We ran DFT (PBEsol) on the Mo₄C₃(112̄0) surface (R3m) (4.5 Å film) and found that its vacuum work function is 4.33 eV.